First-principles data

r2SCAN meta-GGA run on Au (Fm3̄m, No. 225), Li diffusion by exchange with a vacancy, on the Au sublattice, in a pair with one Au vacancy (remark: this method missed its lab check on differences between solutes) finished: intrinsic diffusion activation energy (equilibrium vacancies) = 0.98 eV, activation energy for diffusion with a frozen-in vacancy concentration = 0.55 eV
PBEsol on r2SCAN geometries run on IrSi (Pnma, No. 62), Zn diffusion by exchange with a vacancy, substitutional on the Si site, paired with a Si vacancy, b < a < c setting, chemical potentials limited by the elemental phases or spontaneous vacancy formation, competing compounds neglected (remark: the same calculation in r2SCAN missed its lab check; diffusion in real samples may be far faster) finished: activation energy of diffusion with equilibrium vacancies, Ir-rich = 3.01 eV, activation energy of diffusion with equilibrium vacancies, Si-rich = 4.47 eV
RPBE on r2SCAN geometries run on AlMo₃ (Pm3̄n, No. 223), Ca diffusion by exchange with a vacancy, Mo-site species + V_Mo pair, chemical-potential range cut off by elemental precipitation or spontaneous vacancies, stability against other compounds not imposed (remark: the same calculation in r2SCAN missed its lab check; an upper bound; diffusion in real samples may be far faster) finished: activation energy of diffusion with equilibrium vacancies, Mo-rich = 5.54 eV, activation energy of diffusion with equilibrium vacancies, Al-rich = 5.23 eV
PBEsol on r2SCAN geometries run on Nb (Im3̄m, No. 229), Rh diffusion by exchange with a vacancy, on the Nb sublattice, in a pair with one Nb vacancy (remark: the same calculation in r2SCAN missed its lab check on differences between solutes) finished: intrinsic diffusion activation energy (equilibrium vacancies) = 4.25 eV, activation energy for diffusion with a frozen-in vacancy concentration = 1.39 eV
optB86b-vdW on r2SCAN geometries run on AlCV₂ (P6₃/mmc, No. 194), Au diffusion by exchange with a vacancy, on the Al sublattice, in a pair with one Al vacancy (remark: the same calculation in r2SCAN missed its lab check; diffusion in real samples may be far faster) finished: Ea for diffusion, equilibrium cv, vs. bulk Al = 3.58 eV
optB86b-vdW on r2SCAN geometries run on IrO₂ (P4₂/mnm, No. 136), Na diffusion by exchange with a vacancy, Ir-site species + V_Ir pair, chemical-potential range cut off by elemental precipitation or spontaneous vacancies, stability against other compounds not imposed (remark: the same calculation in r2SCAN missed its lab check; a structure wasn't relaxed in its final electronic state; a saddle isn't fully relaxed; diffusion in real samples may be far faster) finished: activation energy of diffusion with equilibrium vacancies, Ir-rich = 6.89 eV, activation energy of diffusion with equilibrium vacancies, O-rich = 4.05 eV
PBEsol on r2SCAN geometries run on RuSi (Pm3̄m, No. 221), Y diffusion by exchange with a vacancy, Ru-site species + V_Ru pair, chemical-potential range cut off by elemental precipitation or spontaneous vacancies, stability against other compounds not imposed (remark: the same calculation in r2SCAN missed its lab check; may not be converged with the cell's size; an upper bound; diffusion in real samples may be far faster) finished: activation energy of diffusion with equilibrium vacancies, Ru-rich = 4.37 eV, activation energy of diffusion with equilibrium vacancies, Si-rich = 3.44 eV
PBEsol on r2SCAN geometries run on AlRh (Pm3̄m, No. 221), Cu diffusion by exchange with a vacancy, Al-site species + V_Al pair, chemical-potential range cut off by elemental precipitation or spontaneous vacancies, stability against other compounds not imposed (remark: the same calculation in r2SCAN missed its lab check; diffusion in real samples may be far faster) finished: activation energy of diffusion with equilibrium vacancies, Rh-rich = 2.57 eV, activation energy of diffusion with equilibrium vacancies, Al-rich = 4.51 eV
PBEsol on r2SCAN geometries run on CW (P6̄m2, No. 187), Au diffusion by exchange with a vacancy, W-site species + V_W pair, chemical-potential range cut off by elemental precipitation or spontaneous vacancies, stability against other compounds not imposed (remark: the same calculation in r2SCAN missed its lab check; diffusion in real samples may be far faster) finished: activation energy of diffusion with equilibrium vacancies, W-rich = 9.79 eV, activation energy of diffusion with equilibrium vacancies, C-rich = 9.30 eV
PBEsol on r2SCAN geometries run on Al (Fm3̄m, No. 225), Ag diffusion by exchange with a vacancy, on the Al sublattice, in a pair with one Al vacancy (remark: the same calculation in r2SCAN missed its lab check on differences between solutes) finished: intrinsic diffusion activation energy (equilibrium vacancies) = 1.24 eV, activation energy for diffusion with a frozen-in vacancy concentration = 0.55 eV
RPBE on r2SCAN geometries run on CMo₂ (Pbcn, No. 60), Ga diffusion by exchange with a vacancy, on the Mo site, paired with a V_Mo, axes a < c < b, rich limits from the pure elements or spontaneous vacancy formation, competing phases ignored (remark: the same calculation in r2SCAN missed its lab check; diffusion in real samples may be far faster) finished: activation energy of diffusion with equilibrium vacancies, Mo-rich = 4.91 eV, activation energy of diffusion with equilibrium vacancies, C-rich = 4.63 eV
r2SCAN meta-GGA run on CTa (Fm3̄m, No. 225), Sc diffusion by exchange with a vacancy, Ta-site species + V_Ta pair, chemical-potential range cut off by elemental precipitation or spontaneous vacancies, stability against other compounds not imposed (remark: this method missed its lab check; a saddle isn't fully relaxed; diffusion in real samples may be far faster) finished: activation energy of diffusion with equilibrium vacancies, Ta-rich = 8.30 eV, activation energy of diffusion with equilibrium vacancies, C-rich = 7.67 eV
PBEsol on r2SCAN geometries run on Al₃Ru₂ (I4/mmm, No. 139), Pd diffusion by exchange with a vacancy, Ru-site species + V_Ru pair, chemical-potential range cut off by elemental precipitation or spontaneous vacancies, stability against other compounds not imposed (remark: the same calculation in r2SCAN missed its lab check; an upper bound; diffusion in real samples may be far faster) finished: activation energy of diffusion with equilibrium vacancies, Ru-rich = 5.57 eV, activation energy of diffusion with equilibrium vacancies, Al-rich = 3.89 eV
PBEsol on r2SCAN geometries run on CTa₂ (P3̄m1, No. 164), Os diffusion by exchange with a vacancy, Ta-site species + V_Ta pair, chemical-potential range cut off by elemental precipitation or spontaneous vacancies, stability against other compounds not imposed (remark: the same calculation in r2SCAN missed its lab check; diffusion in real samples may be far faster) finished: activation energy of diffusion with equilibrium vacancies, Ta-rich = 8.56 eV, activation energy of diffusion with equilibrium vacancies, C-rich = 7.56 eV
PBEsol on r2SCAN geometries run on TaN (P-62m), Na migration by the vacancy mechanism, on Ta's site, paired with a vacancy of Ta, rich limits set by the pure elements or spontaneous vacancies, ignoring other compounds (remark: the same calculation in r2SCAN missed its lab check; may not be converged with the cell's size; diffusion in real samples may be far faster) finished: activation energy of diffusion with equilibrium vacancies, Ta-rich = 7.56 eV, activation energy of diffusion with equilibrium vacancies, N-rich = 4.87 eV
RPBE on r2SCAN geometries run on SiTi (Pnma, No. 62), Mo diffusion by exchange with a vacancy, on the Ti site, paired with a V_Ti, axes b < c < a, rich limits from the pure elements or spontaneous vacancy formation, competing phases ignored (remark: the same calculation in r2SCAN missed its lab check; diffusion in real samples may be far faster) finished: activation energy of diffusion with equilibrium vacancies, Ti-rich = 6.45 eV, activation energy of diffusion with equilibrium vacancies, Si-rich = 4.97 eV
PBEsol on r2SCAN geometries run on Mo3Si (Pm-3n), Ni migration by the vacancy mechanism, on Mo's site, paired with a vacancy of Mo, rich limits set by the pure elements or spontaneous vacancies, ignoring other compounds (remark: the same calculation in r2SCAN missed its lab check; an upper bound; diffusion in real samples may be far faster) finished: activation energy of diffusion with equilibrium vacancies, Mo-rich = 4.01 eV, activation energy of diffusion with equilibrium vacancies, Si-rich = 3.51 eV
RPBE on r2SCAN geometries run on NV (P6̄m2, No. 187), Be diffusion by exchange with a vacancy, at a V lattice site with a paired V vacancy, rich limits bounded by the pure elements or by spontaneously forming vacancies, no competing compounds included (remark: the same calculation in r2SCAN missed its lab check; a structure wasn't relaxed in its final electronic state; diffusion in real samples may be far faster) finished: activation energy of diffusion with equilibrium vacancies, V-rich = 5.36 eV, activation energy of diffusion with equilibrium vacancies, N-rich = 3.41 eV
RPBE on r2SCAN geometries run on Al₃Nb (I4/mmm, No. 139), Ge diffusion by exchange with a vacancy, Al-site species + V_Al pair, chemical-potential range cut off by elemental precipitation or spontaneous vacancies, stability against other compounds not imposed (remark: the same calculation in r2SCAN missed its lab check; diffusion in real samples may be far faster) finished: activation energy of diffusion with equilibrium vacancies, Nb-rich = 2.19 eV, activation energy of diffusion with equilibrium vacancies, Al-rich = 2.74 eV
PBEsol on r2SCAN geometries run on OsAl (Pm-3m), Sb migration by the vacancy mechanism, on Al's site, paired with a vacancy of Al, rich limits set by the pure elements or spontaneous vacancies, ignoring other compounds (remark: the same calculation in r2SCAN missed its lab check; an upper bound; diffusion in real samples may be far faster) finished: activation energy of diffusion with equilibrium vacancies, Os-rich = 5.89 eV, activation energy of diffusion with equilibrium vacancies, Al-rich = 6.59 eV
PBEsol on r2SCAN geometries run on HfC (Fm-3m), Cd migration by the vacancy mechanism, on C's site, paired with a vacancy of C, rich limits set by the pure elements or spontaneous vacancies, ignoring other compounds (remark: the same calculation in r2SCAN missed its lab check; diffusion in real samples may be far faster) finished: activation energy of diffusion with equilibrium vacancies, Hf-rich = 3.55 eV, activation energy of diffusion with equilibrium vacancies, C-rich = 4.77 eV
optB86b-vdW on r2SCAN geometries run on ScAl (Pm-3m), Li migration by the vacancy mechanism, on Al's site, paired with a vacancy of Al, rich limits set by the pure elements or spontaneous vacancies, ignoring other compounds (remark: the same calculation in r2SCAN missed its lab check; the whole cell distorts, so it may depend on the cell's size; an upper bound; diffusion in real samples may be far faster) finished: activation energy of diffusion with equilibrium vacancies, Sc-rich = 3.20 eV, activation energy of diffusion with equilibrium vacancies, Al-rich = 4.15 eV
r2SCAN meta-GGA run on NiSi₂ (Fm3̄m, No. 225), Cr diffusion by exchange with a vacancy, Ni-site species + V_Ni pair, chemical-potential range cut off by elemental precipitation or spontaneous vacancies, stability against other compounds not imposed (remark: this method missed its lab check; diffusion in real samples may be far faster) finished: activation energy of diffusion with equilibrium vacancies, Ni-rich = 5.19 eV, activation energy of diffusion with equilibrium vacancies, Si-rich = 4.85 eV
r2SCAN meta-GGA run on Re (P6₃/mmc, No. 194), Zn diffusion by exchange with a vacancy, on the Re sublattice, in a pair with one Re vacancy (remark: this method missed its lab check on differences between solutes) finished: intrinsic diffusion activation energy (equilibrium vacancies) = 4.88 eV, activation energy for diffusion with a frozen-in vacancy concentration = 1.62 eV